{"formula": "trigonal Ba2Rh", "sg": "P-3m1", "case": "neutral vacancy on the Rh sublattice (V_Rh), 27-atom cell, Ba-rich", "xc": "PBEsol", "formation energy [eV]": -0.83}